{"compound": "CaMg2Ag2", "space_group": "No. 139", "system": "+2% biaxial strain in the (100) plane", "method": "r2SCAN", "mean atomic volume [Å3/atom]": 23.5}